First-principles data

PET-MAD-S 1.6 (machine-learned potential) gives 4H-SiC (initial structure: P63mc) a structural energy difference relative to the R3m form of 2.39 meV/atom.